| Compound | Symmetry | System | Method | Remark | ²⁷Al principal hyperfine constant A_ii (smallest in magnitude) [MHz] | Intermediate-magnitude principal value of the ²⁷Al hyperfine tensor [MHz] | Largest-magnitude principal component of A(²⁷Al) [MHz] |
|---|---|---|---|---|---|---|---|
| 2H-aluminum nitride | - | Os_Al, charge +2, spin 1/2, about Cs symmetry, nucleus: Al with 4 N at 1.86 to 1.95 Å, 3.24 Å from the atom with the most spin, mean of 2 alike | DFT-HSE06 | the isotropic part lacks core polarization | 7.74 | 8.11 | 11.9 |
| α-alumina | R-3c | H_i–Ca_Al pair, charge -1, spin 1/2, about C1 symmetry, nucleus: Al with 6 O at 1.84 to 1.98 Å and 1 H at 1.91 Å, 1.91 Å from the atom with the most spin | DFT-HSE06 | this charge is never the stable one; the isotropic part lacks core polarization | -22.5 | -32.2 | -32.3 |